Computed values

Crystal; Space group; Case; Functional; Remark; Result
SrCuSF; P4/nmm; (100) surface, 13.6 Å film; r2SCAN+D4; -; E_vac − E_VBM 3.7 eV
CaHgO₂; C2/m, No. 12; -; r2SCAN; -; volume per atom 17 A^3/atom
CaAg₂GeSi; I4mm, No. 107; (100)-oriented surface, 4.3 Å thick; HSE06; -; work function φ 3.7 eV
Sc₃CuZn₃Si₂; P6̄2m, No. 189; -; PBEsol; -; DOS near E_F (about ±0.4 eV) 0.322 states/eV per atom
PdZn₃; C2/m, No. 12; neutral nitrogen in an interstitial position, 32-atom cell, Pd-rich growth conditions; r2SCAN; doubtful; E_f 1.8 eV
ordered Ga₀.₅Al₀.₅Cl₂; P2₁/c, No. 14; selenium replacing chlorine (site 2 of 4), substitution level 1/16; LDA; -; "net spin magnetisation per cell 1 Bohr magnetons; maximum local spin moment 0.287 Bohr magnetons"
double perovskite Ca₂ScSbO₆; -; (010)-oriented surface, 11.3 Å thick; PBEsol; -; E_vac − E_VBM 6.2 eV
ordered Sc₀.₃₇₅In₀.₃₇₅Ga₀.₂₅N; Cm, No. 8; neutral gallium vacancy (5-fold site), 48-atom host supercell; LDA; doubtful: the moment doesn't fit the electron count, so bands are partly filled on this k-mesh; "net spin magnetisation per cell 2.025 Bohr magnetons; maximum local spin moment 0.257 Bohr magnetons"